At the r²SCAN level, an O atom (bonded to 1 In, 1 Ga and 1 Zn; to 1 In, 1 Ga and 2 Zn without the defect; 2.77 Å from the defect) at interstitial H (charge -1; as H on metal; nearest metals Zn at 1.6 Å, Ga at 1.8 Å, In at 3.1 Å, Ga at 3.2 Å and Ga at 3.2 Å) in amorphous oxide with a metal composition of In:Ga:Zn = 1:2:1 (remark: such values missed their lab check; a learned potential made the glass; usually not the lowest form at this charge) shows an electric quadrupole coupling constant C_Q of the O-17 nucleus of 4.81 MHz and an asymmetry η$_Q$ of the quadrupole coupling tensor of 0.22.
According to LAK on r²SCAN geometries, an O atom (bonded to 2 In and 1 Zn at 1.85 to 2.09 Å) in amorphous oxide with a metal composition of In:Ga:Zn = 1:1:2 (defect-free, melt-quenched sample 1) (remark: such values missed their lab check; a learned potential made the glass) has an electric quadrupole coupling constant C_Q of the O-17 nucleus of 4.93 MHz.
According to LAK on r²SCAN geometries, an O atom (bonded to 2 In and 2 Zn; 2.52 Å from the defect) at an O vacancy (charge 0; the missing O was bonded to 2 In and 2 Zn; nearest metals In at 1.4 Å, Zn at 1.8 Å, Zn at 2.6 Å, In at 2.6 Å and Zn at 3.1 Å) in amorphous oxide with a metal composition of In:Ga:Zn = 5:1:3 (remark: such values missed their lab check; a learned potential made the glass; the sign means little, as η is near 1) has an electric quadrupole coupling constant C_Q of the O-17 nucleus of 1.89 MHz.
At the r²SCAN level, an O atom (bonded to 3 Ga; 3.43 Å from the defect) at interstitial H (charge -1; as a hydroxyl; nearest metals Ga at 2.4 Å, In at 2.5 Å, In at 2.8 Å, Ga at 2.9 Å and Ga at 3.0 Å) in amorphous indium gallium oxide with an atomic In:Ga ratio of 1:2 (remark: such values missed their lab check; a learned potential made the glass; it may ionize in a larger cell; metals trap two of the electrons, and in HSE06 such forms are almost never as stable as charge +1) shows an electric quadrupole coupling constant C_Q of the O-17 nucleus of 4.31 MHz and an asymmetry η$_Q$ of the quadrupole coupling tensor of 0.35.
According to LAK on r²SCAN geometries, an O atom (bonded to 2 In and 1 Ga; 2.74 Å from the defect) at an O vacancy holding one H (charge +1; as H on metal; the missing O was bonded to 3 Ga; nearest metals Ga at 1.8 Å, Ga at 1.8 Å, Ga at 2.2 Å, Ga at 3.5 Å and Ga at 3.9 Å) in amorphous indium gallium oxide with an atomic In:Ga ratio of 1:5 (remark: such values missed their lab check; a learned potential made the glass) has an electric quadrupole coupling constant C_Q of the O-17 nucleus of 5.36 MHz.
According to r²SCAN, an O atom (bonded to 1 In, 2 Ga and 1 Zn at 1.84 to 2.29 Å) in InGaZnO$_4$ quenched into the amorphous state at 270 K ps⁻¹ (defect-free, melt-quenched sample 1) (remark: such values missed their lab check; a learned potential made the glass) has an electric quadrupole coupling constant C_Q of the O-17 nucleus of -1.93 MHz and an asymmetry η$_Q$ of the quadrupole coupling tensor of 0.24.
According to HSE06 on r²SCAN geometries, an O atom (bonded to 5 Zn; 3.92 Å from the defect) at an O vacancy holding one H (charge -1; as H on metal; the missing O was bonded to 4 Zn; nearest metals Zn at 1.8 Å, Zn at 1.9 Å, Zn at 2.1 Å, Zn at 2.7 Å and Zn at 3.1 Å) in amorphous indium zinc oxide with an atomic In:Zn ratio of 1:5 (remark: such values missed their lab check; a learned potential made the glass; it may ionize in a larger cell; metals trap two of the electrons, and in HSE06 such forms are almost never as stable as charge +1) has an electric quadrupole coupling constant C_Q of the O-17 nucleus of -1.31 MHz.
According to LAK on r²SCAN geometries, an O atom (bonded to 3 Ga; 3.17 Å from the defect) at an O vacancy holding one H (charge +1; as H on metal; the missing O was bonded to 3 Ga; nearest metals Ga at 1.7 Å, Ga at 2.5 Å, Ga at 2.6 Å, Ga at 3.6 Å and Ga at 3.6 Å) in amorphous Ga$_2$O$_3$ (remark: such values missed their lab check; a learned potential made the glass; includes a lasting rearrangement of the glass) has an electric quadrupole coupling constant C_Q of the O-17 nucleus of -5.57 MHz.
At the r²SCAN level, an O atom (bonded to 3 In and 1 Zn; 2.68 Å from the defect) at an O vacancy holding one H (charge -1; as H on metal; the missing O was bonded to 2 In and 1 Zn; nearest metals Zn at 1.8 Å, In at 2.1 Å, In at 2.3 Å, In at 3.3 Å and In at 3.4 Å) in amorphous oxide with a metal composition of In:Ga:Zn = 2:1:3 (remark: such values missed their lab check; a learned potential made the glass; metals trap two of the electrons, and in HSE06 such forms are almost never as stable as charge +1; includes a lasting rearrangement of the glass) shows an electric quadrupole coupling constant C_Q of the O-17 nucleus of 1.40 MHz and an asymmetry η$_Q$ of the quadrupole coupling tensor of 0.35.
According to HSE06 on r²SCAN geometries, an O atom (bonded to 2 In and 1 Zn at 1.92 to 2.10 Å) in amorphous oxide with a metal composition of In:Ga:Zn = 5:1:6 (defect-free, melt-quenched sample 2) (remark: such values missed their lab check; a learned potential made the glass; the sign means little, as η is near 1) has an electric quadrupole coupling constant C_Q of the O-17 nucleus of 4.30 MHz.
At the HSE06 on r²SCAN geometries level, an O atom (bonded to 1 In and 3 Zn at 1.97 to 2.21 Å) in amorphous oxide with a metal composition of In:Ga:Zn = 1:1:4 (defect-free, melt-quenched sample 2) (remark: such values missed their lab check; a learned potential made the glass) shows an electric quadrupole coupling constant C_Q of the O-17 nucleus of -2.53 MHz.
According to r²SCAN, an O atom (neighbours Ga at 1.76 Å (which has 3 O), In at 2.08 Å (5 O), Zn at 2.11 Å (4 O); 3.23 Å from the defect) at an O vacancy (charge +2; the missing O was bonded to 2 Ga and 2 Zn; nearest metals Zn at 2.4 Å, Ga at 2.4 Å, Zn at 2.5 Å, Ga at 3.0 Å and Zn at 3.1 Å) in amorphous oxide with a metal composition of In:Ga:Zn = 1:3:6 (remark: such values missed their lab check; a learned potential made the glass) has an electric quadrupole coupling constant C_Q of the O-17 nucleus of 4.38 MHz and an asymmetry η$_Q$ of the quadrupole coupling tensor of 0.72.